Relaxed structures from a DFT study of interstitial H near the interface of HfO2 on GaAs(110)

They can include metastable forms and reference structures, such as a clean host or a free molecule. Learned potentials proposed many of the starting structures, and made any amorphous part.

A periodic cell (As48Ga48H5Hf39O78, charge -1), relaxed in r2SCAN:
218
Lattice="11.3358 0 0 0 12.0234 0 -0.0142 0.5917 27.5038" pbc="T T T"
As 7.031 0.129 0.008
Ga 8.167 2.299 0.098
As 1.237 0.127 0.322
As 6.878 4.417 0.278
Ga 2.822 2.062 0.443
As 1.331 4.062 0.437
Ga 8.68 10.382 0.473
Ga 8.5 6.194 0.627
Ga 2.619 10.16 0.605
As 1.269 8.081 0.719
As 7.317 8.336 0.658
Ga 2.634 6.047 0.799
Ga 5.836 0.198 2.209
As 9.8 2.196 2.194
Ga 0.004 0.25 2.411
As 4.298 2.139 2.418
Ga 5.661 4.199 2.411
As 4.295 10.255 2.384
Ga 11.304 4.099 2.454
As 4.313 6.227 2.516
Ga 5.692 8.259 2.512
As 9.942 6.149 2.567
As 9.953 10.262 2.55
Ga 11.243 8.207 2.699
Ga 8.512 2.171 4.306
As 1.425 0.226 4.435
As 7.077 0.181 4.357
Ga 2.916 2.173 4.444
As 1.458 4.165 4.41
As 7.072 4.159 4.426
Ga 2.862 10.252 4.413
Ga 2.848 6.2 4.495
Ga 8.467 6.164 4.509
As 7.101 8.208 4.503
Ga 8.496 10.232 4.505
As 1.458 8.221 4.558
As 9.922 2.19 6.344
Ga 5.688 0.181 6.38
Ga 0.025 4.183 6.399
As 4.25 10.217 6.438
Ga 0.018 0.2 6.462
As 4.27 2.175 6.477
Ga 5.679 4.178 6.451
As 4.275 6.192 6.491
As 9.933 6.188 6.47
Ga 0.013 8.202 6.536
Ga 5.671 8.214 6.483
As 9.942 10.21 6.492
Ga 8.512 2.188 8.363
As 1.458 4.193 8.383
As 7.111 12.19 8.375
As 1.407 0.185 8.498
Ga 2.844 2.169 8.477
As 7.086 4.185 8.456
Ga 2.867 6.197 8.506
Ga 8.509 6.192 8.47
As 1.444 8.189 8.518
As 7.094 8.209 8.477
Ga 2.835 10.218 8.456
Ga 8.543 10.194 8.509
As 9.977 2.203 10.336
Ga 0.064 4.199 10.369
Ga 5.673 12.194 10.355
As 4.234 2.156 10.489
Ga 5.625 4.179 10.451
As 4.256 6.211 10.532
As 9.933 6.174 10.46
Ga 0.055 8.146 10.543
Ga 5.646 8.236 10.461
As 4.198 10.22 10.477
As 9.994 10.162 10.518
Ga 0.024 12.208 10.557
As 7.277 12.19 12.214
Ga 8.506 2.277 12.26
As 1.518 4.167 12.33
As 7.031 4.186 12.438
Ga 8.385 6.207 12.37
As 7.027 8.225 12.454
Ga 8.561 10.126 12.507
Ga 2.744 10.21 12.515
Ga 2.908 2.128 12.598
As 1.445 8.12 12.585
Ga 2.961 6.142 12.667
As 1.36 12.228 12.657
Ga 5.697 12.102 13.965
As 10.02 2.341 14.209
Ga 11.322 4.502 14.153
As 9.652 6.23 14.426
Ga 11.152 8.188 14.43
As 4.179 10.226 14.413
Ga 5.696 4.153 14.529
Ga 5.654 8.236 14.51
As 4.344 2.06 14.573
As 4.308 6.174 14.747
As 9.763 10.197 14.695
Ga 11.108 12.224 14.652
H 8.967 2.42 15.293
O 1.212 5.091 15.365
O 6.529 11.692 15.605
H 6.622 8.445 15.712
O 7.015 4.12 15.954
O 0.392 8.004 16.291
O 0.061 0.689 16.523
Hf 4.381 11.925 16.645
Hf 8.321 5.605 16.773
Hf 1.557 6.263 16.807
O 8.623 7.921 17.249
O 9.039 3.796 17.338
Hf 10.245 9.095 17.339
Hf 7.273 11.595 17.409
O 3.047 1.179 17.464
O 5.828 1.167 17.489
O 6.525 6.286 17.453
O 2.798 10.745 17.494
O 8.463 1.311 17.641
Hf 6.894 2.853 17.613
O 3.252 7.489 17.596
Hf 10.341 2.255 17.704
O 2.847 4.918 17.733
O 5.407 10.453 17.719
O 5.045 3.76 17.817
O 0.173 5.514 17.953
Hf 4.624 5.923 18.002
O 9.018 10.669 17.978
Hf 1.269 12.114 18.076
O 1.026 2.402 18.243
Hf 3.159 3.001 18.381
Hf 3.788 9.281 18.462
O 0.28 10.247 18.504
O 8.686 5.949 18.776
Hf 7.413 7.609 18.956
O 10.61 7.881 19
O 10.733 0.813 19.152
O 5.274 7.743 19.235
O 7.126 11.793 19.487
O 7.129 3.241 19.645
Hf 10.544 5.878 19.6
O 10.415 3.491 19.675
O 2.276 9.011 19.864
Hf 9.147 11.679 19.872
O 1.903 0.621 20.008
O 4.317 2.134 20.021
O 4.901 5.2 19.954
O 7.688 9.299 20.007
O 2.204 3.699 20.061
O 4.245 10.434 20.223
Hf 0.279 9.028 20.27
Hf 0.659 2.347 20.461
O 7.229 6.822 20.828
Hf 6.252 10.494 20.788
O 8.986 1.443 20.912
Hf 8.747 3.477 20.938
O 0.7 6.403 20.948
O 10.4 10.478 20.949
Hf 5.516 3.431 20.951
Hf 3.492 0.583 21.232
O 9.433 5.336 21.261
Hf 5.234 6.725 21.287
Hf 2.227 5.135 21.532
O 3.275 7.026 21.488
O 10.073 7.975 21.662
O 5.463 12.197 21.653
O 5.235 8.759 21.84
Hf 3.137 9.148 21.751
O 8.255 11.322 21.936
O 0.083 1.27 22.133
O 0.829 3.686 22.108
O 7.174 4.392 22.102
O 4.105 4.323 22.212
O 1.17 8.877 22.215
O 2.868 1.883 22.546
Hf 8.185 6.343 22.577
Hf 9.344 9.621 22.623
O 3.099 11.056 22.602
O 5.902 2.362 22.745
H 6.508 10.415 22.724
Hf 9.53 0.893 22.871
O 9.247 3.017 22.882
Hf 0.199 7.235 23.04
O 5.912 6.566 23.192
O 7.782 8.418 23.227
O 1.715 5.846 23.355
Hf 6.162 12.266 23.506
O 9.978 6.08 23.651
Hf 0.864 2.426 23.759
O 10.123 11.149 23.779
Hf 4.187 3.098 23.939
Hf 5.83 8.811 23.856
Hf 7.528 3.226 24.006
O 3.556 8.846 23.957
O 7.82 1.149 24.11
O 10.307 8.618 24.143
O 4.517 1.006 24.491
O 7.786 5.364 24.477
O 10.632 1.464 24.648
O 5.444 10.681 24.59
Hf 3.352 11.403 24.605
O 3.967 5.12 24.729
O 1.677 12.507 24.672
O 2.386 3.253 24.808
O 0.137 4.235 24.928
O 5.858 3.608 25.027
Hf 5.782 5.783 25.163
O 0.92 7.288 25.162
Hf 2.006 5.276 25.278
O 0.983 9.908 25.33
Hf 9.77 5.108 25.39
Hf 11.276 11.705 25.387
O 5.773 7.731 25.509
Hf 2.574 8.55 25.672
O 8.757 3.396 25.796
Hf 10.747 8.601 26.049
O 3.157 6.788 26.438
O 3.373 10.327 26.364
O 9.735 6.824 26.564
O 9.99 10.435 26.586
H 3.852 2.636 26.785
H 6.404 8.86 26.964

A periodic cell (As48Ga48H5Hf39O78, charge -1), relaxed in r2SCAN:
218
Lattice="11.3358 0 0 0 12.0234 0 -0.0142 0.5917 27.5038" pbc="T T T"
As 7.047 0.135 0.013
Ga 8.199 2.301 0.098
As 1.257 0.133 0.299
As 6.886 4.397 0.296
Ga 2.839 2.068 0.45
As 1.333 4.055 0.466
Ga 8.691 10.398 0.487
Ga 8.5 6.179 0.645
Ga 2.65 10.172 0.569
As 1.27 8.11 0.723
As 7.338 8.334 0.658
Ga 2.607 6.062 0.813
Ga 5.856 0.196 2.216
As 9.822 2.186 2.2
Ga 0.037 0.243 2.402
As 4.313 2.129 2.431
Ga 5.667 4.189 2.427
As 4.317 10.25 2.365
Ga 11.319 4.089 2.478
As 4.322 6.221 2.508
Ga 5.707 8.25 2.511
As 9.963 6.147 2.571
As 9.972 10.265 2.56
Ga 11.264 8.212 2.71
Ga 8.535 2.159 4.31
As 1.453 0.212 4.434
As 7.1 0.171 4.368
As 1.486 4.153 4.429
As 7.096 4.15 4.436
Ga 2.891 10.24 4.403
Ga 2.941 2.16 4.461
Ga 2.878 6.189 4.503
Ga 8.494 6.154 4.513
As 7.126 8.198 4.502
Ga 8.521 10.225 4.515
As 1.486 8.21 4.566
As 9.955 2.175 6.343
Ga 5.724 0.164 6.397
Ga 0.061 4.165 6.422
As 4.286 10.198 6.426
Ga 0.05 0.183 6.463
As 4.306 2.158 6.491
Ga 5.716 4.161 6.471
As 4.311 6.175 6.501
As 9.967 6.17 6.471
Ga 0.048 8.182 6.548
Ga 5.709 8.196 6.491
As 9.976 10.191 6.498
Ga 8.557 2.167 8.364
As 1.497 4.17 8.41
Ga 2.87 10.195 8.438
As 7.157 12.167 8.39
Ga 2.885 2.148 8.492
As 7.129 4.162 8.479
Ga 2.912 6.17 8.522
Ga 8.556 6.167 8.473
As 1.488 8.161 8.527
As 7.137 8.184 8.487
Ga 8.59 10.169 8.52
As 1.447 12.187 8.497
As 10.031 2.174 10.33
Ga 0.128 4.166 10.416
As 4.24 10.195 10.447
Ga 5.716 12.163 10.371
As 4.287 2.13 10.502
Ga 5.675 4.153 10.486
As 9.985 6.141 10.458
Ga 5.685 8.214 10.471
As 10.061 10.125 10.52
As 4.305 6.181 10.554
Ga 0.12 8.105 10.566
Ga 0.077 12.183 10.564
Ga 8.549 2.229 12.238
As 7.326 12.143 12.22
Ga 8.42 6.197 12.344
As 1.573 4.125 12.403
As 7.096 4.148 12.474
As 7.063 8.211 12.466
Ga 8.629 10.096 12.5
Ga 2.805 10.185 12.476
Ga 2.982 2.085 12.614
As 1.535 8.076 12.606
Ga 3.042 6.083 12.709
As 1.421 12.2 12.665
Ga 5.856 11.977 14.057
As 10.027 2.311 14.181
Ga 11.317 4.477 14.195
As 9.7 6.263 14.364
Ga 11.218 8.202 14.425
As 4.211 10.179 14.384
Ga 5.694 8.2 14.537
As 4.475 1.963 14.578
Ga 5.838 4.043 14.626
As 9.844 10.187 14.67
Ga 11.153 12.237 14.654
As 4.429 6.081 14.8
H 8.971 2.324 15.265
O 1.124 5.042 15.486
O 6.676 11.53 15.677
H 6.639 8.479 15.75
O 7.179 3.901 16.139
O 0.373 8.028 16.342
O 0.102 0.794 16.519
Hf 4.233 11.912 16.573
Hf 8.417 5.542 16.689
O 9.756 4.144 16.917
Hf 1.542 6.278 16.866
O 8.658 7.879 17.177
Hf 10.197 9.099 17.324
O 6.508 6.226 17.387
O 3.05 1.21 17.471
O 3.192 7.47 17.544
O 5.073 10.316 17.502
O 2.596 10.759 17.458
O 5.803 0.894 17.582
Hf 10.492 2.482 17.604
Hf 6.983 11.082 17.56
Hf 6.777 2.61 17.732
O 2.865 4.891 17.708
O 5.048 3.697 17.82
O 8.986 10.747 17.767
O 8.656 1.645 17.922
Hf 4.601 5.893 17.967
Hf 1.269 12.228 18.093
O 1.127 2.56 18.232
O 0.382 5.704 18.27
Hf 3.174 3.024 18.436
Hf 3.59 9.259 18.449
O 8.706 5.886 18.686
O 0.024 10.507 18.665
Hf 7.287 7.497 18.79
O 6.959 9.434 18.955
O 10.509 8.051 19.098
O 10.915 1.046 19.187
O 5.123 7.584 19.2
O 7.283 11.808 19.546
Hf 9.352 11.896 19.482
O 7.09 3.222 19.679
O 10.42 3.57 19.693
Hf 10.49 6.051 19.704
O 2.073 9.126 19.867
O 1.962 0.72 20.007
O 4.897 5.17 19.976
O 4.368 2.131 20.059
O 2.266 3.761 20.128
O 4.267 10.277 20.159
Hf 0.085 9.277 20.398
Hf 0.696 2.453 20.471
Hf 6.391 10.441 20.737
O 7.217 6.967 20.781
O 8.927 1.353 20.942
Hf 8.75 3.45 20.898
Hf 5.496 3.47 21.017
O 10.048 10.72 21.018
O 0.618 6.407 21.123
H 7.886 9.303 21.132
O 9.329 5.363 21.244
Hf 5.215 6.773 21.222
Hf 3.502 0.623 21.265
O 3.257 7.087 21.439
Hf 2.216 5.194 21.598
O 10.032 8.101 21.677
Hf 3.113 9.189 21.701
O 5.407 12.031 21.658
O 5.275 8.821 21.889
O 0.101 1.319 22.11
O 7.159 4.395 22.104
O 0.845 3.737 22.161
O 1.111 8.976 22.23
O 4.077 4.317 22.289
O 3.027 11.071 22.548
O 7.651 11.158 22.475
O 2.876 1.896 22.598
Hf 8.118 6.336 22.581
O 5.892 2.321 22.74
Hf 9.097 9.64 22.694
Hf 9.56 0.898 22.845
O 9.265 3.031 22.833
Hf 0.168 7.317 23.068
O 5.841 6.526 23.18
O 1.761 5.949 23.419
O 7.688 8.326 23.418
Hf 6.235 12.327 23.461
O 9.941 6.114 23.61
Hf 0.871 2.435 23.764
O 10.071 11.172 23.758
Hf 5.734 8.655 23.929
O 3.483 8.839 23.934
Hf 4.169 3.061 23.999
Hf 7.571 3.236 24.008
O 7.88 1.224 24.135
O 10.195 8.646 24.179
O 5.501 10.62 24.292
O 4.522 0.979 24.538
O 7.773 5.374 24.481
Hf 3.363 11.4 24.543
O 10.638 1.482 24.625
O 1.67 12.471 24.646
O 3.961 5.056 24.828
O 2.364 3.237 24.857
O 0.132 4.27 24.917
O 5.886 3.563 25.024
Hf 5.777 5.706 25.194
O 0.83 7.312 25.19
Hf 1.983 5.276 25.306
O 0.934 9.902 25.334
Hf 9.77 5.152 25.367
Hf 11.252 11.702 25.361
O 5.605 7.633 25.591
Hf 2.516 8.561 25.662
O 8.782 3.433 25.794
Hf 10.69 8.617 26.058
O 3.392 10.334 26.305
O 3.059 6.795 26.437
O 9.709 6.821 26.581
O 9.976 10.481 26.594
H 3.883 2.665 26.802
H 6.424 8.872 26.965

A periodic cell (As48Ga48H5Hf39O78, charge -1), relaxed in r2SCAN:
218
Lattice="11.3358 0 0 0 12.0234 0 -0.0142 0.5917 27.5038" pbc="T T T"
Ga 8.178 2.276 0.061
As 1.247 0.117 0.29
As 6.883 4.383 0.262
Ga 2.828 2.054 0.418
As 1.335 4.052 0.421
Ga 2.677 10.172 0.516
Ga 8.659 10.361 0.452
Ga 8.496 6.161 0.615
As 7.323 8.307 0.639
As 1.3 8.102 0.688
Ga 2.631 6.047 0.764
Ga 5.842 0.193 2.183
As 9.809 2.18 2.168
As 4.309 10.246 2.342
Ga 0.016 0.234 2.386
As 4.3 2.129 2.398
Ga 11.308 4.086 2.434
Ga 5.663 4.186 2.39
As 9.959 6.147 2.539
As 4.315 6.216 2.483
Ga 5.7 8.244 2.488
As 9.949 10.258 2.526
Ga 11.257 8.216 2.663
As 7.081 0.178 4.335
Ga 8.52 2.166 4.279
As 1.43 0.218 4.412
Ga 2.918 2.168 4.423
As 1.461 4.159 4.391
As 7.082 4.158 4.402
Ga 2.867 10.246 4.374
Ga 2.853 6.195 4.463
Ga 8.479 6.165 4.482
As 1.463 8.217 4.531
As 7.105 8.205 4.483
Ga 8.501 10.229 4.484
As 9.926 2.19 6.322
Ga 0.022 0.199 6.439
Ga 5.69 0.182 6.355
Ga 0.029 4.183 6.38
Ga 5.685 4.18 6.426
As 9.937 6.189 6.449
As 4.252 10.217 6.407
As 4.274 2.177 6.456
As 4.277 6.192 6.463
Ga 0.017 8.203 6.511
Ga 5.673 8.214 6.46
As 9.946 10.21 6.472
Ga 8.514 2.192 8.338
As 1.457 4.197 8.368
As 7.088 4.19 8.436
Ga 8.509 6.197 8.446
Ga 2.837 10.222 8.428
As 7.112 12.194 8.351
As 1.409 0.191 8.477
Ga 2.847 2.175 8.456
Ga 2.868 6.201 8.478
As 1.445 8.194 8.496
As 7.094 8.214 8.458
Ga 8.544 10.199 8.486
As 9.971 2.214 10.319
Ga 5.675 12.201 10.331
Ga 0.061 4.209 10.354
Ga 5.631 4.188 10.433
As 9.928 6.184 10.441
Ga 5.649 8.246 10.444
As 4.238 2.166 10.47
As 4.261 6.219 10.502
Ga 0.05 8.156 10.519
As 4.198 10.228 10.453
As 9.991 10.173 10.498
Ga 0.021 12.22 10.535
Ga 8.496 2.29 12.243
As 7.272 12.199 12.199
As 1.516 4.184 12.317
As 7.025 4.204 12.433
Ga 8.384 6.224 12.354
As 7.024 8.242 12.445
Ga 8.569 10.138 12.494
Ga 2.732 10.222 12.484
Ga 2.904 2.145 12.572
Ga 2.966 6.158 12.63
As 1.446 8.128 12.558
As 1.359 12.245 12.633
Ga 5.664 12.122 13.926
Ga 11.319 4.505 14.142
As 10.014 2.347 14.191
As 9.662 6.247 14.405
Ga 11.17 8.2 14.418
As 4.155 10.242 14.393
Ga 5.677 4.179 14.525
Ga 5.636 8.253 14.495
As 4.328 2.08 14.558
Ga 11.122 12.239 14.642
As 4.275 6.2 14.729
As 9.788 10.205 14.674
H 8.96 2.426 15.273
O 1.168 5.068 15.404
O 6.492 11.692 15.57
H 6.595 8.466 15.707
O 7 4.149 15.955
O 0.404 8.022 16.302
O 0.088 0.724 16.51
Hf 4.366 11.934 16.619
Hf 8.314 5.637 16.74
Hf 1.576 6.257 16.817
O 8.656 7.927 17.205
O 9.062 3.838 17.296
Hf 10.257 9.086 17.337
O 5.843 1.217 17.434
Hf 7.25 11.643 17.356
O 3.08 1.195 17.471
O 6.511 6.317 17.451
O 2.744 10.757 17.472
O 8.509 1.34 17.642
Hf 6.914 2.884 17.619
O 3.236 7.498 17.641
Hf 10.382 2.335 17.669
O 2.888 4.918 17.706
O 5.381 10.525 17.753
O 8.988 10.684 17.834
O 5.082 3.803 17.88
O 0.236 5.532 18.023
Hf 4.627 5.95 18.063
Hf 1.29 12.183 18.077
O 1.071 2.451 18.213
Hf 3.207 3.014 18.398
Hf 3.716 9.313 18.49
O 0.124 10.387 18.633
O 8.726 5.982 18.72
Hf 7.423 7.616 18.924
O 10.635 7.946 19.041
O 10.782 0.891 19.123
O 5.278 7.823 19.235
O 7.196 11.853 19.45
O 7.138 3.238 19.645
Hf 10.556 5.942 19.622
O 10.417 3.438 19.653
Hf 9.272 11.686 19.659
O 2.187 9.071 19.875
O 7.702 9.321 19.89
O 1.94 0.682 20
O 4.362 2.114 20.05
O 4.859 5.276 20.025
O 2.253 3.738 20.053
O 4.197 10.462 20.215
Hf 0.183 9.151 20.375
Hf 0.718 2.386 20.455
Hf 6.278 10.552 20.647
O 7.241 6.787 20.766
O 8.921 1.282 20.934
Hf 8.764 3.396 20.902
Hf 5.504 3.467 21.002
O 0.674 6.389 21.017
O 10.184 10.596 21.075
O 9.423 5.278 21.197
Hf 3.544 0.557 21.258
Hf 5.273 6.876 21.28
O 3.293 7.078 21.468
Hf 2.282 5.168 21.55
O 10.067 8.06 21.665
Hf 3.13 9.181 21.765
O 5.313 8.891 21.894
O 5.408 11.987 21.855
O 0.099 1.299 22.104
O 0.9 3.688 22.106
O 7.203 4.338 22.077
O 1.147 8.893 22.233
O 7.698 11 22.156
O 4.045 4.236 22.267
Hf 8.169 6.234 22.543
O 2.861 11.063 22.529
O 2.913 1.792 22.636
O 5.865 2.363 22.703
Hf 9.154 9.578 22.734
O 9.272 2.989 22.841
Hf 9.577 0.882 22.854
Hf 0.182 7.249 23.043
O 7.74 8.184 23.145
O 5.864 6.495 23.168
O 1.745 5.883 23.368
O 9.971 6.049 23.601
Hf 6.33 11.944 23.679
Hf 0.85 2.443 23.768
H 4.908 10.55 23.822
O 10.038 11.146 23.78
O 3.51 8.777 23.918
Hf 4.206 2.982 23.97
Hf 7.505 3.157 23.951
Hf 5.896 8.761 23.967
O 7.86 1.148 24.058
O 10.223 8.6 24.181
O 7.781 5.303 24.448
Hf 3.208 11.444 24.502
O 4.617 0.814 24.564
O 10.602 1.464 24.623
O 7 10.293 24.582
O 1.596 0.533 24.672
O 2.379 3.218 24.823
O 3.978 5.027 24.767
O 0.135 4.227 24.897
O 5.885 3.526 25.04
Hf 5.784 5.702 25.142
O 0.876 7.31 25.149
Hf 2.018 5.248 25.264
O 0.968 9.94 25.296
Hf 9.753 5.082 25.355
Hf 11.206 11.689 25.387
O 5.7 7.633 25.555
Hf 2.553 8.551 25.625
O 8.771 3.368 25.775
Hf 10.725 8.574 26.062
O 3.439 10.346 26.237
O 3.112 6.78 26.395
O 9.724 6.788 26.548
O 9.998 10.428 26.607
H 3.871 2.617 26.769
H 6.412 8.837 26.948
As 7.015 0.705 27.485

A periodic cell (As48Ga48H5Hf39O78, charge -1), relaxed in r2SCAN:
218
Lattice="11.3358 0 0 0 12.0234 0 -0.0142 0.5917 27.5038" pbc="T T T"
Ga 8.195 2.269 0.088
As 1.252 0.119 0.314
As 6.891 4.376 0.259
Ga 2.833 2.052 0.438
As 1.324 4.036 0.43
Ga 8.666 10.362 0.445
Ga 8.504 6.153 0.616
As 7.324 8.299 0.633
Ga 2.639 10.15 0.571
As 1.269 8.073 0.728
Ga 2.618 6.031 0.791
Ga 5.837 0.183 2.193
As 9.805 2.176 2.189
Ga 0.001 0.224 2.396
As 4.299 2.121 2.417
Ga 11.306 4.082 2.447
Ga 5.658 4.179 2.391
As 4.303 10.235 2.365
As 4.314 6.208 2.495
Ga 5.704 8.235 2.488
As 9.934 10.249 2.538
As 9.945 6.134 2.558
Ga 11.237 8.203 2.696
As 7.072 0.168 4.348
Ga 8.507 2.157 4.294
As 1.425 0.209 4.419
Ga 2.913 2.159 4.436
As 7.071 4.148 4.409
As 1.46 4.151 4.402
Ga 2.865 10.237 4.393
Ga 2.851 6.187 4.474
Ga 8.467 6.153 4.495
As 1.459 8.208 4.549
As 7.099 8.196 4.491
Ga 8.493 10.222 4.496
As 9.922 2.18 6.33
Ga 0.019 0.189 6.444
Ga 5.684 0.173 6.369
Ga 0.024 4.173 6.387
Ga 5.676 4.169 6.432
As 4.248 10.208 6.424
As 4.267 2.166 6.469
As 4.272 6.184 6.474
As 9.933 6.179 6.457
Ga 0.013 8.194 6.524
Ga 5.669 8.205 6.468
As 9.942 10.2 6.48
Ga 8.51 2.182 8.344
As 1.452 4.187 8.375
As 7.086 4.179 8.437
Ga 2.832 10.213 8.441
As 7.11 12.184 8.364
Ga 2.842 2.165 8.467
Ga 2.862 6.191 8.485
Ga 8.506 6.187 8.45
As 1.441 8.184 8.508
As 7.092 8.204 8.464
Ga 8.541 10.189 8.491
As 1.404 12.205 8.483
As 9.965 2.202 10.325
Ga 5.675 12.19 10.346
Ga 0.055 4.197 10.358
Ga 5.63 4.177 10.432
As 9.924 6.174 10.443
Ga 5.648 8.236 10.449
As 4.239 2.155 10.477
As 4.261 6.208 10.503
Ga 0.044 8.146 10.526
As 4.198 10.217 10.463
As 9.986 10.164 10.503
Ga 0.017 12.209 10.536
Ga 8.489 2.277 12.247
As 7.263 12.186 12.223
As 1.52 4.171 12.313
As 7.022 4.196 12.431
Ga 8.381 6.216 12.353
As 7.02 8.233 12.452
Ga 8.567 10.125 12.498
Ga 2.73 10.209 12.487
Ga 2.909 2.135 12.579
Ga 2.967 6.147 12.626
As 1.448 8.115 12.559
As 1.363 12.234 12.628
Ga 5.652 12.109 13.951
Ga 11.323 4.488 14.133
As 10.019 2.33 14.184
As 9.676 6.235 14.392
Ga 11.177 8.193 14.417
As 4.138 10.229 14.408
Ga 5.671 4.17 14.515
Ga 5.63 8.249 14.502
As 4.321 2.076 14.574
Ga 11.124 12.217 14.621
As 4.27 6.195 14.727
As 9.79 10.186 14.67
H 8.968 2.404 15.268
O 1.164 5.05 15.401
O 6.451 11.66 15.61
H 6.583 8.467 15.718
O 7.009 4.133 15.932
O 0.412 8.022 16.309
O 0.092 0.699 16.494
Hf 4.373 11.898 16.645
Hf 8.327 5.619 16.71
Hf 1.596 6.252 16.797
O 8.672 7.887 17.175
O 9.086 3.828 17.257
Hf 10.248 9.057 17.345
O 6.52 6.303 17.421
Hf 7.258 11.638 17.388
O 3.082 1.173 17.472
O 5.843 1.208 17.462
O 2.715 10.732 17.495
O 8.512 1.336 17.599
Hf 10.388 2.325 17.631
Hf 6.921 2.87 17.591
O 2.909 4.913 17.675
O 3.239 7.478 17.654
O 5.364 10.528 17.822
O 8.996 10.664 17.778
O 5.1 3.801 17.868
O 0.27 5.532 18.022
Hf 4.646 5.943 18.054
Hf 1.287 12.184 18.061
O 1.082 2.457 18.179
Hf 3.211 3.016 18.367
Hf 3.669 9.284 18.528
O 8.746 5.946 18.695
O 0.025 10.415 18.729
Hf 7.433 7.571 18.901
O 10.796 0.909 19.104
O 10.605 7.935 19.065
O 5.293 7.789 19.249
O 7.292 11.8 19.47
O 7.166 3.204 19.627
O 10.415 3.413 19.621
Hf 10.573 5.93 19.602
Hf 9.363 11.619 19.627
O 7.702 9.286 19.816
O 2.125 9.065 19.893
O 1.931 0.696 19.97
O 4.34 2.173 20.018
O 2.251 3.769 20.023
O 4.916 5.272 20.007
O 4.191 10.339 20.247
Hf 0.73 2.418 20.428
Hf 0.125 9.128 20.442
Hf 6.274 10.474 20.608
O 7.282 6.749 20.749
Hf 8.787 3.312 20.891
Hf 5.533 3.476 20.944
O 8.957 1.209 20.963
O 0.695 6.398 21.007
Hf 3.484 0.608 21.237
O 9.469 5.2 21.165
O 10.114 10.576 21.158
Hf 5.314 6.871 21.3
Hf 2.292 5.179 21.541
O 3.333 7.08 21.485
O 5.42 12.127 21.554
O 10.012 7.993 21.737
Hf 3.13 9.178 21.803
O 5.358 8.86 21.929
O 0.178 1.292 22.076
O 0.902 3.71 22.093
O 7.254 4.307 22.075
O 4.129 4.29 22.238
O 1.131 8.902 22.249
O 7.488 10.826 22.274
Hf 8.274 6.165 22.475
O 2.984 11.11 22.525
O 2.89 1.905 22.56
O 5.941 2.319 22.682
H 7.762 8.084 22.698
O 9.329 2.964 22.829
Hf 9.695 0.863 22.865
Hf 9.117 9.546 22.921
Hf 0.222 7.229 23.073
O 6.061 6.566 23.175
O 1.802 5.876 23.369
Hf 6.239 12.263 23.363
O 10.038 5.984 23.585
Hf 0.958 2.428 23.744
O 10.11 11.139 23.809
Hf 4.242 3.044 23.949
O 3.366 8.939 23.939
O 7.911 1.11 24.017
Hf 7.614 3.16 23.993
Hf 6.152 8.769 23.968
O 10.308 8.512 24.186
O 5.387 10.635 24.194
O 4.571 0.966 24.45
O 7.867 5.305 24.443
O 7.865 9.414 24.54
Hf 3.402 11.347 24.529
O 10.713 1.466 24.608
O 1.712 12.46 24.664
O 2.451 3.23 24.83
O 4.037 5.081 24.755
O 0.205 4.209 24.9
O 5.939 3.55 24.99
Hf 5.85 5.728 25.138
O 0.896 7.245 25.189
Hf 2.059 5.27 25.283
Hf 9.832 5.074 25.37
O 0.923 9.869 25.371
Hf 11.314 11.693 25.412
O 5.662 7.653 25.515
Hf 2.543 8.546 25.671
O 8.825 3.354 25.783
Hf 10.698 8.596 26.1
O 3.393 10.33 26.328
O 3.127 6.771 26.436
O 9.739 6.767 26.567
O 10.026 10.459 26.641
H 3.885 2.629 26.8
H 6.405 8.801 26.949
As 7.014 0.706 27.492
